{"formula": "Ni3GeH", "sg": "Pm-3m", "xc": "DFT (r2SCAN)", "mass density [g/cm3]": 8.93, "signed distance to the hull of all other phases (positive above) [meV/atom]": 23, "E_coh [eV/atom]": 4.22, "density of states at the Fermi energy [per eV per atom]": 0.72}